First-principles data

r2SCAN+D3(BJ) gives a sheet of BiSb3Se2Te4 (space group Cm) (3 layers) (remark: doubtful) a CBM depth below vacuum of 4.36 eV.
PBEsol+D3 gives a 2D sheet of LiO₄I (space group I4₁/a, tetragonal) (1-layer) a CBM depth below vacuum of 6.26 eV.